{"compound": "W diffusion along the Σ19 (116)[1-10] symmetric tilt grain boundary in bcc Mo", "method": "RPBE", "remark": "the same calculation in r2SCAN missed its lab check", "ΔE_sub of W relative to the most stable W state there [eV]": 0.00, "energy difference between the substitutional W–vacancy pair on Mo sites and the most stable state of W there [eV]": 0.98, "relative energy of the W interstitial or interstitialcy, referenced to the most stable W state there [eV]": 0.34}
{"compound": "W diffusion in bulk fcc Ir", "method": "r2SCAN", "remark": "this method missed its lab check", "ΔE_sub of W relative to the most stable W state there [eV]": 0.00, "energy difference between the substitutional W–vacancy pair on Ir sites and the most stable state of W there [eV]": 1.58}